Task: estimate the r2SCAN result for zinc on the Ru sublattice at the Σ3 (111)[1-10] symmetric tilt grain boundary in RuAl with the CsCl structure (solute coverage of 1.62 nm⁻²).
Answer: min. Zn-Ru interatomic distance, d_min 2.46 Å, min. Zn-Al interatomic distance, d_min 2.53 Å, Q_Bader of solute Zn -0.50 e and normal expansion relative to the clean grain boundary 0.02 Å